First-principles data

* rock-salt RbBr (space group Fm-3m), -2% uniaxial strain along [001]: DFT (LDA) directionally averaged hole effective mass (harmonic mean) 1.219 m_0
* zirconium tetrachloride (ZrCl4) (space group P2/c): DFT (LDA) average electron effective mass 2.16 m_0
* Hf4S3SeTe4 (space group P3m1): DFT-PBE DOS near E_F (about ±0.4 eV) 0.191 states/eV per atom
* MnAuZn2 (space group P4/mmm): LDA (VWN) DOS near E_F (about ±0.2 eV) 0.463 states/eV per atom, ⟨v_F⟩ 5.275 10⁵ m/s, degree of spin polarisation around E_F -36.36 %, highest spin magnetic moment among all atomic sites 2.666 μB